Q: What does binary-encounter-Bethe (BEB) theory on G0W0 levels//ωB97X-D3(BJ) give for gaseous Si(tBu)F3 (name: (tert-butyl)trifluorosilane) (remark: not checked against measurements)?
A: The Maxwellian electron-impact ionization rate coefficient at Te = 2 eV is 1.3e-16 m³/s, the Maxwellian electron-impact ionization rate coefficient at Te = 3 eV is 1.6e-15 m³/s, the Maxwellian electron-impact ionization rate coefficient at Te = 5 eV is 1.4e-14 m³/s and the Maxwellian electron-impact ionization rate coefficient at Te = 10 eV is 9e-14 m³/s.